Simulation summary

CH3CHOH adsorbed on Mo(110) precovered with 2.3 (EtCp) per nm², 1.75 nm² cell; rev-vdW-DF2; r(O–H) within the adsorbate: 0.98 Å